Calculations on interstitial H in amorphous In-Ga-Zn oxide (In:Ga:Zn = 4:1:1) with HSE06 (relaxed in HSE06) + transition-state theory with r2SCAN prefactors (remark: a learned potential made the glass; the activation energy is too high, to judge by measurements) yield a standard deviation over samples of E$_a$ for defect diffusion, charge state +1, T from 100 to 400 °C of 0.18 eV.
Calculations on H_i in a-Ga-Zn-O (Ga:Zn = 5:1) with HISS + transition-state theory with r2SCAN prefactors (remark: a learned potential made the glass; the activation energy is too high, to judge by measurements) yield a standard deviation over samples of E$_a$ for defect diffusion, charge state +1, T from 100 to 400 °C of 0.34 eV.
With DD-PBE0 + transition-state theory with r2SCAN prefactors, we obtain for H_i in a-In-Ga-O (In:Ga = 1:5) (remark: a learned potential made the glass; the activation energy is too high, to judge by measurements) a standard deviation over samples of E$_a$ for defect diffusion, charge state +1, T from 100 to 400 °C of 0.16 eV.
With DD-PBE0 + transition-state theory with r2SCAN prefactors, we obtain for O-site vacancy in 1:1 Ga:Zn amorphous oxide (cation atomic ratio) (remark: a learned potential made the glass; not checked against measurements) a standard deviation over samples of E$_a$ for defect diffusion, charge state +2, T from 100 to 400 °C of 0.25 eV.